amorphous In-Ga-Zn oxide (In:Ga:Zn = 2:2:1), O atom (of a hydroxyl; neighbours Zn at 1.99 Å (which has 4 O), In at 2.12 Å (6 O), In at 2.55 Å (6 O); H at 0.985 Å; 0.98 Å from the defect) at interstitial H (charge +1; as a hydroxyl; nearest metals Zn at 2.5 Å, Zn at 2.7 Å, Ga at 2.8 Å, In at 2.8 Å and In at 2.9 Å) by r²SCAN ΔSCF (remark: a learned potential made the glass; without the cell's charged background, about 0.2 eV higher per unit of positive charge) → core-level O 1s binding-energy shift (relative to its element's mean in the defect-free film) 1.27 eV
polar Pca2₁ phase of HfO2 with 18.8 cat.% Ga and compensating vacancies on 4.69% of O sites, fully relaxed, single Hf26Ga6O61 SQS by LDA (remark: not checked against measurements) → mean optical permittivity 4.97
SiGe (F-43m) with B on 0.926% of the Si sites (2.2×10²⁰ cm⁻³), ordered alloy, periodic array of neutral dopants, at the undoped r2SCAN lattice by r2SCAN (remark: not checked against measurements) → mean linear lattice strain if the cell were freed -0.125 %, linear lattice strain per dopant density -5.74 Å³, computed change in the band gap from the dopants' lattice strain alone -0.006 eV
gaseous BMe3(OH2)⁺, doublet, cation of: aquatrimethylboron by ωB97X-D3(BJ) → Hirshfeld charge on the B atom 0.21 e, least positive Hirshfeld charge on one methyl ligand 0.02 e, most positive Hirshfeld charge on one methyl ligand 0.26 e, Hirshfeld charge on the aqua ligand 0.49 e, Hirshfeld spin population on the B atom 0.15, lowest Hirshfeld spin population on one methyl ligand 0.07
amorphous HfO2 with 6.7 OH per nm², reaction O-H* + HfCp2Me2 → O-Hf(C5H5)2Me* + CH4 (HfCp2Me2 = bis(cyclopentadienyl)dimethylhafnium) at a full inhibitor layer of acetylacetone (enol) (bound by Hacac + OH* → C5H7O2* + H2O; 3.3 per nm²), less one molecule per cell,, 1.19 nm² cell, gas at 10 Pa by transition-state theory on HSE06-D3(BJ)//r²SCAN+rVV10 (remark: not checked against measurements; a higher saddle may lie on the way; a spectator ligand has slipped on or left its metal; an unconfirmed saddle; one patch of a glass that a learned potential made; with estimated vibrations) → log10 of the rate constant of the reaction from the adsorbed state in s⁻¹ (250 °C) -11.4
Br-covered Ru(0001) at a coverage of 15.9 Br atoms/nm², starting from the clean surface, removal of one surface atom as RuBr2(g), 0.76 nm² supercell by RPBE//r²SCAN+rVV10 (remark: not checked against measurements; a rebuilt layer, which a real surface needn't reach; an upper bound) → removal energy (at the easiest site found, with any ligands taken from the surface) 0.95 eV
polar Pca2₁ phase of Hf0.5Zr0.5O2 with 12.5 cat.% Ga and compensating vacancies on 3.12% of O sites, zero stress, single Hf14Zr14Ga4O62 SQS, single domain, axis 1 ∥ long axis, axis 3 ∥ P (fluorite reference) by r2SCAN (remark: not checked against measurements; the polar phase is strongly distorted) → elastic constant C11 297 GPa, elastic constant C22 361 GPa, elastic constant C33 365 GPa, elastic constant C23 124 GPa, elastic constant C13 86 GPa, elastic constant C12 115 GPa
HCHO(ads) → CH2(ads) + O(ads) on Si-terminated CoSi2(111) by harmonic transition-state theory on RPBE//rev-vdW-DF2 → log10 of the forward rate constant in s⁻¹ (200 °C) 7.9, log10 of the forward rate constant in s⁻¹ (300 °C) 8.8, log10 of the forward rate constant in s⁻¹ (400 °C) 9.5, log10 of the backward rate constant in s⁻¹ (300 °C, per site at unit coverages) 3.8, log10 of the reaction probability per collision from the gas (300 °C) -4.8
2×1-reconstructed (100) face of silicon with each row consisting of identically oriented NH2–Si–Si–H dimers, band of the antisymmetric N-H stretch of NH2 bonded to Si (3 modes per cell) at the reacting site before the step N-H* + SiMe3(NMe2) → N-SiMe3* + HNMe2, 1.2 nm² surface cell by r²SCAN+rVV10 (remark: not checked against measurements; this method's intensities are noisy on Si and Ge, and weak ones by twofold or more) → infrared intensity (per cell, field normal to the surface) 0.3 km/mol
gas-phase reaction ZnMe(OEt) → ZnMe(OH) + C2H4 by PBE0-D3(BJ) (remark: not checked against measurements) → reaction enthalpy at 298 K 61.4 kJ/mol, reaction entropy at 298 K and 1 bar 146 J/(mol K)
planar-constrained hexagonal h-GaN with 8.33% of the cations replaced by Sc, film constrained in plane to the (0001) net of the wurtzite phase, equibiaxial strain +1%, alloy modeled by one Ga44Sc4N48 SQS by LDA (remark: not checked against measurements) → energy relative to the wurtzite film 458.6 meV per formula unit
reaction SiHCl2(g) → SiCl2(g) + H(g) by B2GP-PLYP-D3(BJ)//ωB97X-D3(BJ) (remark: not checked against measurements) → bond dissociation energy at 0 K 1.99 eV
diamond-cubic germanium [No. 227], platinum substitutional (PtGe), spin magnetic moments of 1 and 0 μB in charge states -1 and -2, respectively by DD-r²SCAN (remark: the spin is unsure; such values missed their lab check) → vertical photoionization energy (electron release from charge -2) 0.12 eV, vertical emission energy if radiative (hole capture at charge -2) 0.59 eV
amorphous In-Ga-Zn-O (In:Ga:Zn = 1:3:2), Ga atom (bonded to 4 O; 3.44 Å from the defect) at an O vacancy holding one H (charge -1; as H on metal; the missing O was bonded to 1 In, 1 Ga and 1 Zn; nearest metals Zn at 1.8 Å, In at 2.3 Å, Ga at 2.8 Å, Zn at 3.2 Å and Ga at 3.5 Å) by LAK on r²SCAN geometries (remark: such values missed their lab check; a learned potential made the glass; metals trap two of the electrons, and in HSE06 such forms are almost never as stable as charge +1; includes a lasting rearrangement of the glass; the sign means little, as η is near 1) → quadrupole coupling C_Q of ⁷¹Ga 6.0 MHz
dissociation of Al(CH3CH(CH2)CH3)F2* into Al(CH3CH(CH2)CH3)F* and F* on Al-terminated Al3Ta(110) by rev-vdW-DF2 → Al-F distance in the transition state (breaking bond) 3.00 Å, magnitude of the transition state's imaginary frequency (rigid slab) 129 cm-1, net Bader charge on the adsorbate in the transition state -1.23 e, zero-point correction to the forward barrier -0.01 eV
O at the Cu(111)/h-BN interface (coherent, 2 BN layers), one solute per 0.66 nm² of interface, lattice-matched at 1:1 surface cells with a 0° twist, mismatch strain of 0.7% and 0.7% taken up by BN by r²SCAN+rVV10 (remark: not checked against measurements; an idealized interface, with no sites tried inside the BN) → free-surface segregation energy from an interstitial site in bulk Cu (negative if bound) (solute on the Cu fracture surface) -1.91 eV